At the PBEsol level, rutile (titanium(IV) oxide) (remark: doubtful: two programs disagree under PBEsol) shows a low-frequency dielectric constant of 660. In experiments on it, the static permittivity is 114 (rutile, powder state).

According to LDA, scandium gallium oxide (ScGaO₃) (P6₃/mmc, No. 194) (remark: doubtful: it includes the strain energy of another functional's geometry) has a ΔE relative to R3c of -15.49 meV/atom.